With rev-vdW-DF2, we obtain for Sb8S3 [P21/m] a volume per atom of 28.2 Å³ per atom.
With r2SCAN+rVV10, we obtain for Hg2 Mg1 Te3 [Cc, no. 9] a ΔHf of -0.44 eV atom⁻¹.